DFT results

- MnCoB [Pmma, no. 51]: r2SCAN meta-GGA closest B–B contact distance 1.84 Å, Co–B nearest-neighbor distance 2.06 Å, Mn–B nearest-neighbor distance 2.21 Å
- Ba2SiAs3 [Cmce, no. 64]: r2SCAN+rVV10 Si–As nearest-neighbor distance 2.29 Å, Ba–As nearest-neighbor distance 3.27 Å
- RbAg2Br3 [Cmcm, no. 63]: r2SCAN+rVV10 Ag–Br nearest-neighbor distance 2.65 Å, Rb–Br nearest-neighbor distance 3.56 Å
- MgCo3O6 [C2]: r2SCAN+U Co–O nearest-neighbor distance 1.86 Å, Mg–O nearest-neighbor distance 2.10 Å
- SrLaRh2Ga4 [Amm2, no. 38]: r2SCAN meta-GGA Rh–Ga nearest-neighbor distance 2.55 Å, La–Rh nearest-neighbor distance 2.84 Å, Sr–Rh nearest-neighbor distance 2.92 Å
- Hg2O2HBr [Cmmm, no. 65]: r2SCAN meta-GGA O–H nearest-neighbor distance 1.18 Å, Hg–O nearest-neighbor distance 2.00 Å, Hg–Br nearest-neighbor distance 3.38 Å
- C12H22N4O10 [P-1, no. 2]: r2SCAN+rVV10 H–O nearest-neighbor distance 0.98 Å, H–N nearest-neighbor distance 1.04 Å, C–H nearest-neighbor distance 1.08 Å, C–O nearest-neighbor distance 1.25 Å
- V3Ni12Al [P4/mmm, no. 123]: r2SCAN meta-GGA V–Ni nearest-neighbor distance 2.44 Å, closest Ni–Ni contact distance 2.47 Å, Ni–Al nearest-neighbor distance 2.49 Å
- C14H14F3NO2 [P-1, no. 2]: r2SCAN+rVV10 H–O nearest-neighbor distance 0.99 Å, C–H nearest-neighbor distance 1.08 Å, C–O nearest-neighbor distance 1.23 Å, C–F nearest-neighbor distance 1.34 Å, C–N nearest-neighbor distance 1.35 Å, closest C–C contact distance 1.39 Å
- KBaFe2Br8 [P1, no. 1]: r2SCAN+U+rVV10 Fe–Br nearest-neighbor distance 2.34 Å, Ba–Br nearest-neighbor distance 3.24 Å, K–Br nearest-neighbor distance 3.40 Å
- Cs2MgCl4 [Pnma, no. 62]: r2SCAN+rVV10 Mg–Cl nearest-neighbor distance 2.31 Å, Cs–Cl nearest-neighbor distance 3.43 Å
- Ca4Cu3Al [Pmm2, no. 25]: r2SCAN meta-GGA closest Cu–Cu contact distance 2.44 Å, Cu–Al nearest-neighbor distance 2.47 Å, Ca–Cu nearest-neighbor distance 2.99 Å, Ca–Al nearest-neighbor distance 3.13 Å
- BaAmVO4 [I4mm]: r2SCAN+U V–O nearest-neighbor distance 1.94 Å, Am–O nearest-neighbor distance 2.42 Å, Ba–O nearest-neighbor distance 2.53 Å
- NbV6Mo5 [Cmmm, no. 65]: r2SCAN meta-GGA V–Mo nearest-neighbor distance 2.62 Å, Nb–V nearest-neighbor distance 2.68 Å
- CuPdO3 [P-1, no. 2]: r2SCAN meta-GGA Cu–O nearest-neighbor distance 1.90 Å, Pd–O nearest-neighbor distance 1.99 Å
- Ag2CoPdF6 [P-1, no. 2]: r2SCAN+U Pd–F nearest-neighbor distance 1.96 Å, Co–F nearest-neighbor distance 1.99 Å, Ag–F nearest-neighbor distance 2.34 Å
- LaMg2P2 [P-3m1, no. 164]: r2SCAN meta-GGA Mg–P nearest-neighbor distance 2.57 Å, La–P nearest-neighbor distance 3.09 Å
- SrGe2Br6 [P21/c, no. 14]: r2SCAN+rVV10 Ge–Br nearest-neighbor distance 2.58 Å, Sr–Br nearest-neighbor distance 3.02 Å
- SrNiTiS3 [P21/m, no. 11]: r2SCAN meta-GGA Ni–S nearest-neighbor distance 2.22 Å, Ti–S nearest-neighbor distance 2.35 Å, Sr–S nearest-neighbor distance 2.93 Å
- Lu2Co2Pb [Cmmm, no. 65]: r2SCAN meta-GGA closest Co–Co contact distance 2.22 Å, Lu–Co nearest-neighbor distance 2.85 Å, Co–Pb nearest-neighbor distance 2.87 Å
- C26H22Br2N2O4 [P-1, no. 2]: r2SCAN+rVV10 H–O nearest-neighbor distance 1.05 Å, C–H nearest-neighbor distance 1.08 Å, C–O nearest-neighbor distance 1.22 Å, C–N nearest-neighbor distance 1.33 Å, closest C–C contact distance 1.38 Å, C–Br nearest-neighbor distance 1.90 Å
- Ti3Zn3N [Fd-3m]: r2SCAN meta-GGA Ti–N nearest-neighbor distance 2.11 Å, closest Zn–Zn contact distance 2.47 Å
- Cs3MoS3 [C2/m, no. 12]: r2SCAN+rVV10 closest Mo–Mo contact distance 2.29 Å, Mo–S nearest-neighbor distance 2.31 Å, Cs–S nearest-neighbor distance 3.34 Å
- C19H14Cl2O2 [P-1, no. 2]: r2SCAN+rVV10 C–H nearest-neighbor distance 1.07 Å, closest C–C contact distance 1.20 Å, C–O nearest-neighbor distance 1.36 Å, C–Cl nearest-neighbor distance 1.74 Å
- La4SiO2 [Cmcm, no. 63]: r2SCAN meta-GGA La–O nearest-neighbor distance 2.48 Å, La–Si nearest-neighbor distance 3.01 Å
- Mn3Au7 [C2/m, no. 12]: r2SCAN meta-GGA Mn–Au nearest-neighbor distance 2.77 Å, closest Au–Au contact distance 2.86 Å
- SrCuMnSe3 [P21/m, no. 11]: r2SCAN meta-GGA Cu–Se nearest-neighbor distance 2.43 Å, Mn–Se nearest-neighbor distance 2.55 Å, Sr–Se nearest-neighbor distance 3.11 Å
- RaCa2MgSi2O8 [P-3, no. 147]: r2SCAN meta-GGA Si–O nearest-neighbor distance 1.61 Å, Mg–O nearest-neighbor distance 2.09 Å, Ca–O nearest-neighbor distance 2.31 Å, Ra–O nearest-neighbor distance 2.84 Å
- Sc5Co6Al [Cmmm, no. 65]: r2SCAN meta-GGA Sc–Co nearest-neighbor distance 2.61 Å, Co–Al nearest-neighbor distance 2.62 Å
- Hf2Zr2Al3 [P6/mmm]: r2SCAN meta-GGA closest Zr–Zr contact distance 2.55 Å, closest Al–Al contact distance 2.70 Å, Hf–Al nearest-neighbor distance 3.10 Å
- Ba3SrRhO6 [R-3c, no. 167]: r2SCAN meta-GGA Rh–O nearest-neighbor distance 2.06 Å, Sr–O nearest-neighbor distance 2.47 Å, Ba–O nearest-neighbor distance 2.73 Å
- Zr5Ni2Sb [I4/mcm, no. 140]: r2SCAN meta-GGA closest Ni–Ni contact distance 2.53 Å, Zr–Ni nearest-neighbor distance 2.65 Å, Zr–Sb nearest-neighbor distance 3.05 Å